silicon carbide (space group P6_3mc, #186), B substituting for Si at the C-core basal-plane 30° Shockley partial, 4H polytype, Burgers vector 1/3⟨1-100⟩, line along ⟨11-20⟩, glide plane (0001), core structure: glide set, with its core atoms paired along the line, one defect per 12.3 Å of line by r²SCAN (remark: this method missed its lab check in Si) → segregation energy to the dislocation for charge state -1, sign chosen so that positive means attraction 0.28 eV, segregation energy to the dislocation for charge state 0, sign chosen so that positive means attraction 0.62 eV